When WV$_{2}$CrN$_{4}$ in Cmmm is calculated with HSE06 (remark: doubtful: it includes the strain energy of another functional's geometry), the formation energy is -0.8 eV per atom.
We ran PBEsol on CoNi$_{7}$ in P$\bar{6}$m2 (remark: without LO-TO splitting) and found that its highest zone-center phonon frequency is 305 cm⁻¹.
When CsMg$_{4}$PAs$_{2}$ in P4/mmm is calculated with MACE-MPA-0 (machine-learned potential), the bulk modulus is 21 GPa.
When ScWN3 in C2/m is calculated with HSE06, the computed smallest direct gap is 1.527 eV.
We ran PBEsol on Sc$_{3}$SiSe$_{2}$ in C2/m (C2/m-ordered) and found that its formation energy is -1.4 eV per atom.
When Cs2CrBr6 in Fm-3m (+1% uniaxial strain along [110]) is calculated with PET-OMat-S (machine-learned potential), the energy relative to the unstrained cell is 0.079 meV/atom and the uniaxial stress, positive in tension is 0.074 GPa.
We ran LDA on Hf2Ti2IrCu in P4/mmm (-2.4% biaxial strain in the (001) plane) and found that its density of states within about 0.2 eV of the Fermi level is 0.513 states/eV per atom, its energy relative to the unstrained cell is 13.39 meV/atom and its mean in-plane stress, positive in tension is -5.553 GPa.
When C$_{6}$H$_{8}$N$_{2}$ in P2$_{1}$/c (pressure: 1.5 GPa) is calculated with rVV10, the lowest optical phonon at the zone centre (negative if imaginary) is 78.93 cm⁻¹.